Calculated properties

ZrPdCuIn (#215) / DFT (PBEsol) / cell volume per atom: 16.7 Å³ per atom